Calculated properties

Calculations on rhombohedral Y2Mn3Ni (R-3m, No. 166) with DFT (r2SCAN) yield a net magnetic moment μ of 0.0 μ_B/atom.

With DFT-PBEsol, we obtain for monoclinic Er11Au3 (P21/m, No. 11) (remark: 4f moments left out) a net magnetic moment μ of 0.0 μ_B/atom.